formula; system; method; remark; mean ICOHP of the intact back bonds to Ge, Si before the modification (surface Si bonded to 1 F of the added atoms) [eV]; mean ICOHP of the intact back bonds to Ge, Si after the modification (surface Si bonded to 1 F of the added atoms) [eV]
Si0.5Ge0.5(100), with OH on each dimer's Si and H on its Ge, on alternate sides of the row, after replacing 3.3 OH per nm² by F; 1.23 nm² cell; r2SCAN+rVV10; "from a provisional projection; one random arrangement of the alloy"; -5.37; -5.45